[rev-vdW-DF2] CH₃CH(CH₃)C(CH₃)CH₃ adsorbed on the Al-terminated RuAl(100) surface (remark: this method missed its lab check): formation energy relative to CH₄(g) and H₂(g) = 3.18 eV
[a mean-field microkinetic model on rev-vdW-DF2 (worse than guessing on published processes)] molybdenum thermal ALD on Mo(110), precursor Mo(CO)₆, second reactant O₃, third reactant H₂, doses: 10 Pa for 2 s then 100 Pa for 10 s then 100 Pa for 10 s, with 5 s purges (remark: this model missed its lab check; the model has no sink for the precursor's carbon, so any that stays limits growth; saturation is unsure, as dense layers rebuild the surface; unlimited, CVD-like growth from an endless supply of gas, with solid C favoured): net growth per cycle (GPC) of Mo at 400 °C = 120000 atoms/nm²
[harmonic transition-state theory on r2SCAN+rVV10//rev-vdW-DF2] elementary step CH₂CHCCH* + * → CH₂CHCC* + H* on Cu(111) (remark: the same calculation in rev-vdW-DF2 missed its lab check on barriers): log10(k1/s⁻¹), forward step, T = 200 °C = -1.2, log10(k1/s⁻¹), forward step, T = 300 °C = 1.6, log10(k1/s⁻¹), forward step, T = 400 °C = 3.6, common logarithm of the rate constant of the back reaction in s⁻¹ per site, at 300 °C and unit coverages = 3.6, log10 of the probability of reaction per surface impingement from the gas at 300 °C = -0.2
[rev-vdW-DF2] CHCCH adsorbed on Si-terminated PtSi(011) (axes b < a < c): minimum adsorbate–surface C–Si distance = 1.90 Å, length of the C–H bond in the adsorbed state = 1.09 Å, maximum C-C bond length within the adsorbate = 1.32 Å